DFT results

V2WCrN2 (P4mm) by PBE -> formation energy from the elements -0.7 eV per atom
MnPtNi<sub>6</sub> (Fm-3m, No. 225) by PBEsol -> formation energy from the elements -0.1 eV per atom
Sr<sub>2</sub>ZrHfO<sub>6</sub> (Pmm2, No. 25) by vdW-DF-C09 (remark: doubtful: it includes the strain energy of another functional's geometry) -> formation energy from the elements -3.7 eV per atom
AuAg<sub>2</sub>In<sub>3</sub> (Fmm2, No. 42) by LAK (remark: doubtful: it includes the strain energy of another functional's geometry) -> formation energy from the elements 0.1 eV per atom
K2ClBr (P4/mmm) by PBE -> formation energy from the elements -1.8 eV per atom
TiTaSi<sub>4</sub> (Amm2, No. 38) by PBE (remark: doubtful: it includes the strain energy of another functional's geometry) -> formation energy from the elements -0.4 eV per atom
CoNiCu (C2, No. 5) by PBEsol -> formation energy from the elements 0.1 eV per atom
TaSiC<sub>2</sub> (P3m1, No. 156) by SCAN (remark: doubtful: it includes the strain energy of another functional's geometry) -> formation energy from the elements 0.4 eV per atom